Simulation summary

Crystal & System & Method & Remark & Result \\
\hline
amorphous SiO$_{2}$ with a surface OH concentration of 4.1 × 10¹⁴ cm⁻² & etch step (*O)3SiF + HCl(g) + NH3(g) → (*O)2SiClF + *OH + NH3(g) (HCl breaking the Si-O back bond, with NH3 as the proton's relay), 1.45 nm² slab cell, reaction at the Si with starting bonds of 1.58 Å to F and 1.60, 1.61 and 1.63 Å to O, of which the 1.63 Å one is cleaved & rev-vdW-DF2//r2SCAN+rVV10 & not checked against measurements; one patch of a glass that a learned potential made; one site of one small amorphous model; the reference surface relaxed to a lower form; the surface is metastable, as it has a lower form & energy of reaction for infinitely separated reactants and products -0.69 eV; ΔE$_{rxn}$ (separated reactants → separated products, best site found) -0.74 eV; reaction energy from separated reactants to adsorbed products -1.67 eV; desorption energy E$_{des}$ of the volatile product 0.98 eV \\
free-standing (010) slab of polar orthorhombic (Pca21) HfO$_{2}$ with 6 cation layers & polar axis c, 2×1 cell, bare, doped with 2 Gd for Hf and 1 O vacancy per 53 Å² cell, dopants in the outermost cation layer at the face with the higher vacuum level before doping & LDA on r2SCAN+rVV10 geometries & not checked against measurements & energy of solution of bixbyite Gd$_{2}$O$_{3}$ with formation of monoclinic HfO$_{2}$ -0.363 eV per Gd; vacuum-level offset relative to its undoped value (high-E$_{vac}$ face minus low-E$_{vac}$ face, labelled prior to doping) -1.74 eV \\
interfacial N-vacancy–H complex in the coherently strained Al$_{0.25}$Ga$_{0.75}$N/GaN(0001) heterostructure & 1.0 Å into the Al0.25Ga0.75N from interface 1, the Ga face, (0001), of GaN against Al0.25Ga0.75N & HISS & one site in one model; the passivant doesn't stay bonded at the defect; not checked against measurements & H binding energy at fixed charge state q = +2 (free-atom reference, positive = bound) 3.43 eV; hydrogen binding energy referenced to the isolated atom (Fermi energy at the center of the GaN bandgap, positive if favorable) 2.28 eV \\
reaction Pt(CH3)2(cod)(g) + 10 H2O(g) → Pt(s) + 10 CO(g) + 19 H2(g) & cod: 1,5-cyclooctadiene & r2SCAN+rVV10//rev-vdW-DF2 & this method missed its lab check, putting depositions too far uphill & ΔE$_{rxn}$ (electronic) 19.67 eV; reaction free energy ΔG(T = 200 °C, p$_{i}$ = 1 bar for each gas) 4.35 eV; reaction free energy ΔG(T = 300 °C, p$_{i}$ = 1 bar for each gas) 1.99 eV; reaction free energy ΔG(T = 400 °C, p$_{i}$ = 1 bar for each gas) -0.41 eV \\
CO dissociation to C* + O* on Si-terminated NbSi$_{2}$(10$\bar{1}$2) at 13.7 nm⁻² Si precoverage & lateral cell area: 1.53 nm² & rev-vdW-DF2 & this method missed its lab check on clean surfaces' barriers; the layer has a lower arrangement that the search missed; the surface itself rearranges & E$_{TS}$ − E(separately adsorbed products) 2.11 eV; transition-state energy relative to the gas-phase reactant -0.32 eV; E$_{TS}$(covered) − E$_{TS}$(clean), both relative to the gas phase 0.05 eV \\
gas-phase oxygen transfer Cu(hfac) + N2O → CuO(hfac) + N2 & hfac: hexafluoroacetylacetonate & ωB97M-V on a saddle from the learned potential OrbMol-v2 & not checked against measurements; DFT didn't confirm this saddle; a far lower saddle may exist & ZPE-uncorrected energy of TS 1 of 2 relative to separated reactants, triplet path 166.5 kJ/mol \\
α-Al$_{2}$O$_{3}$ & $\mathrm{Ga_{Al}}$–$\mathrm{Cl_{O}}$ pair, charge 0, spin 1/2, about C1 symmetry, nucleus: Ga with 3 O at 1.90 to 2.03 Å and 1 Cl at 2.43 Å, part of the defect and with the most spin & DD-PBE0 on HSE06 geometries & this charge is never the stable one & ⁶⁹Ga quadrupole coupling constant 40.1 MHz; net spin within the atom's Voronoi cell 0.456 electrons \\
elementary step CH$_{3}$CH$_{2}$OH* ⟶ CH$_{3}$CHOH* + H* on a Ru(0001) surface precovered with 2,3-dimethylbutadiene at 1.3 nm⁻² & 1.59 nm² cell, dmbd: 2,3-dimethylbutadiene & RPBE//rev-vdW-DF2 & the clean surface's cell may differ in width & E$_{TS}$(covered) − E$_{TS}$(clean), both relative to the gas phase 0.23 eV \\
hydroxylated anatase TiO2(001), with 4.7 terminal OH per nm² & surface Ti atom (bonded to 5 O, and to N of the adsorbate; 1.5 Å below the adsorbate-free surface's top heavy atom) beside intact adsorbed pyridine, coverage 0.78 per nm² & r2SCAN+rVV10 & the real surface's full reconstruction is left out & shortest Ti-O bond distance 1.82 Å; longest Ti–O bond length 2.01 Å; Ti–N bond length to the adsorbate 2.35 Å \\
the gas-phase dissociative ionization e⁻ + Hf(iPr)(NMe2)3 → Hf(iPr)(NMe2)2⁺ (rearranged) + NMe2 + 2 e⁻ & - & ωB97M-V//ωB97X-D3(BJ) & not checked against measurements & reaction threshold energy from thermochemistry at 0 K 9.54 eV \\
zincblende Si$_{0.5}$Ge$_{0.5}$ & $\mathrm{Mn_{Si}}$ defect, an ordered alloy, charge 0, spin 3/2, about C3v symmetry, nucleus: Si with 4 Ge at 2.38 to 2.40 Å, 3.92 Å from the atom with the most spin, mean of 3 alike & DD-PBE0 on HSE06 geometries & may be spin-contaminated; sensitive to the k-mesh; the isotropic part lacks core polarization & ²⁹Si Fermi contact term -5.08 MHz; anisotropic HF interaction constant b for ²⁹Si (defined by A∥ = a + 2b) -0.28 MHz \\
dissociation of adsorbed CH$_{3}$OH into adsorbed CH$_{3}$O and H on (CH$_{3}$)$_{3}$CN-precovered Mo(321) (3.0 (CH$_{3}$)$_{3}$CN per nm²) & lateral cell area: 1.67 nm² & harmonic transition-state theory on RPBE//rev-vdW-DF2 & the layer has a lower arrangement that the search missed; the search may have missed a lower arrangement of the layer; any barrier to entering the layer is left out & log₁₀ of the reaction probability per gas-surface collision at 300 °C, without blocking by the layer -6.3 \\